Simulation summary

zinc-blende InP [F-43m], Se on P's site next to a vacancy of P, charge +1, spin 1/2, about C1 symmetry, nucleus: P with 4 In at 2.55 to 2.56 Å, 2.56 Å from the atom with the most spin by DD-PBE0 on HSE06 geometries (remark: this charge is never the stable one; the isotropic part lacks core polarization) -> isotropic hfcc a(³¹P) 103 MHz, ³¹P anisotropic hyperfine coupling constant b (A∥ = a + 2b) 15.8 MHz
GaP (gallium phosphide), Ga on the P site, charge -1, spin 1/2, about Cs symmetry, nucleus: P with 4 Ga at 2.36 to 2.37 Å, 3.9 Å from the atom with the most spin, mean of 2 alike by HSE06 (remark: the isotropic part lacks core polarization) -> isotropic hfcc a(³¹P) 63.8 MHz, ³¹P anisotropic hyperfine coupling constant b (A∥ = a + 2b) 18.5 MHz